1. a-InGaZnO₄, O atom (bonded to 1 In, 1 Ga and 1 Zn; 3.14 Å from the defect) at an O vacancy (charge 0; the missing O was bonded to 1 In, 1 Ga and 1 Zn; nearest metals Zn at 1.6 Å, Ga at 1.9 Å, In at 1.9 Å, Ga at 2.6 Å and Ga at 3.0 Å): r²SCAN (remark: not checked against measurements; a learned potential made the glass; with the core hole its sign may differ) initial-state O 1s binding-energy shift (relative to its element's mean in the defect-free film) -0.17 eV, initial-state O 1s binding-energy shift (relative to the same atom without the defect) -0.07 eV